First-principles data

1. SiGe (F-43m) with V on 1.56% of the Si sites (3.7×10²⁰ cm⁻³), ordered alloy, periodic array of neutral dopants, at the undoped r2SCAN lattice, no spin-orbit coupling: TASK on r2SCAN geometries (remark: not checked against measurements) vanadium character of the conduction band edge 13 %, conduction band edge spin splitting (minority minus majority) 0.023 eV